Calculated properties

Calculations on trigonal BaH2B2O3 in #157 with DFT (PBE) yield a magnetization M of 0.0 Bohr magnetons per atom. With r2SCAN meta-GGA, we obtain for orthorhombic Pd2Cu2PbAg2O8 in #69 (remark: the magnetic order is undecided) a magnetization M of 0.1 Bohr magnetons per atom. With r2SCAN meta-GGA, we obtain for rhombohedral AuKH6 in #166 a magnetization M of 0.0 Bohr magnetons per atom. With DFT (PBE), we obtain for arsenolamprite (As) a magnetization M of 0.0 Bohr magnetons per atom. With r2SCAN meta-GGA, we obtain for tetragonal IrGdP in #109 a magnetization M of 2.4 Bohr magnetons per atom. With r2SCAN meta-GGA, we obtain for orthorhombic ZnPtCa2 in #38 a magnetization M of 0.0 Bohr magnetons per atom. Calculations on hexagonal VMnRbO4 in #173 with DFT (PBE) yield a magnetization M of 0.0 Bohr magnetons per atom. With HSE06 hybrid DFT, we obtain for cubic ReCrK2O6 in #225 a magnetization M of 0.0 Bohr magnetons per atom. With r²SCAN+rVV10, we obtain for tetragonal GaAgRb2Br6 in #87 a magnetization M of 0.0 Bohr magnetons per atom. Calculations on triclinic ReRbN3Cl5 in #2 with r²SCAN+rVV10 yield a magnetization M of 0.0 Bohr magnetons per atom. With r2SCAN meta-GGA, we obtain for tetragonal LiHS in #129 a magnetization M of 0.0 Bohr magnetons per atom. With r2SCAN meta-GGA, we obtain for tetragonal ThCaN2 in #141 a magnetization M of 0.0 Bohr magnetons per atom.